Compound, Space group, Method, Remark, Formation energy from the elements [eV/atom]
As4 Be1 Ge2 Mg1, "I-4, tetragonal", PBEsol+D3, -, -0.17
Au2 Ga1 In1 Zn1, "P3m1, trigonal", PBEsol+D3(BJ), doubtful: it includes the strain energy of another functional's geometry, -0.13
Au1 Ba1 Pt4, "P-6m2, hexagonal", r²SCAN, -, -0.56
AgRu2, P63/mmc, HSE06, -, 0.35
Cd2 Mg1 Se4 Zn1, "Cm, monoclinic", LDA, -, -0.71
Cu2 Li1 S4 Sb1, "I-4, tetragonal", SOGGA11, -, -0.25
As3 Ga5 P2, "Imm2, orthorhombic", AM05, doubtful: it includes the strain energy of another functional's geometry, -0.36
Ca1 Sb1 Y1, "P4/nmm, tetragonal", rMS-RPBEl, doubtful: it includes the strain energy of another functional's geometry, -0.82
Nb2 Ta1, "Cmmm, orthorhombic", PET-MAD-S 1.6 (machine-learned potential), -, -0.01
La3O4Br, P4/mmm, r²SCAN+D4, doubtful: it includes the strain energy of another functional's geometry, -3.60
Ba2CaLaSb2, P-4m2, r²SCAN+SOC, -, -0.99
Cd1 Hg1 S2, "I-42d, tetragonal", r²SCAN, -, -0.52
Hf1 N4 Ti1 Zr2, "I4/mmm, tetragonal", LDA, doubtful: it includes the strain energy of another functional's geometry, -2.15
Ir3 Mo4 Pt1, "Cmm2, orthorhombic", optB86b-vdW, -, -0.36
Ba1 Bi2 S4, "Cmcm, orthorhombic", PBEsol, -, -0.93
K1 Li1 S1, "P63/mmc, hexagonal", r²SCAN, -, -1.39